{"compound": "CdCuSi", "space_group": "P63/mmc", "method": "DFT (PBEsol)", "lowest optical phonon frequency at Γ (imaginary shown as negative) [cm-1]": -38.61}
{"compound": "A7 antimony", "method": "SevenNet-0 (machine-learned potential)", "lowest optical phonon frequency at Γ (imaginary shown as negative) [cm-1]": 97.23}
{"compound": "hexagonal HfWAlC", "space_group": "P-6m2, no. 187", "method": "PET-OMAD-S (machine-learned potential)", "lowest optical phonon frequency at Γ (imaginary shown as negative) [cm-1]": 57.85}
{"compound": "hexagonal IrCu", "space_group": "P-6m2, no. 187", "method": "DFT (PBEsol)", "lowest optical phonon frequency at Γ (imaginary shown as negative) [cm-1]": 108.0, "ab-plane electron-phonon resistivity at room temperature [μΩ-cm]": 17.22, "c-axis ρ_e-ph at room temperature [μΩ-cm]": 29.79, "EPC constant λ": 0.483, "electron mean free path at room temperature [nm]": 3.715}
{"compound": "tetragonal InAl2N2Sb", "space_group": "I-4m2, no. 119", "method": "DFT (PBEsol)", "lowest optical phonon frequency at Γ (imaginary shown as negative) [cm-1]": 79.29}
{"compound": "cubic LiMgPdSn", "space_group": "F-43m, no. 216", "method": "DFT (LDA)", "lowest optical phonon frequency at Γ (imaginary shown as negative) [cm-1]": 134.2}
{"compound": "trigonal TiRhAl2", "space_group": "P3m1, no. 156", "method": "DFT (r2SCAN)", "lowest optical phonon frequency at Γ (imaginary shown as negative) [cm-1]": 92.02}
{"compound": "tetragonal Tl2CdCl4", "space_group": "I4/mmm, no. 139", "method": "PET-OMat-S (machine-learned potential)", "lowest optical phonon frequency at Γ (imaginary shown as negative) [cm-1]": -29.62}